First-principles data

Formula	Symmetry	Functional	Heat of formation [eV/atom]
ordered Mg₀.₂Hg₀.₄Zn₀.₄Te	C222₁	r2SCAN	-0.50
CaMgRb₂F₆	Fm-3m	r2SCAN	-3.67
Pt₇Nb	Fm-3m	PET-OMat-S (machine-learned potential)	-0.29
Cu₂AgAsTe₃S	Cm	PBEsol	-0.03